Computed values

Compound	Symmetry	Functional	Result
monoclinic HfTi₃O₈	P2/c	r2SCAN with independent particles and HSE06's gap, at long wavelengths	long-wavelength birefringence in the independent-particle approximation 0.130; long-wavelength refractive index (IPA) 2.30
orthorhombic InAl₂P₃	Imm2	DFT (r2SCAN)	ΔEf -0.62 eV atom⁻¹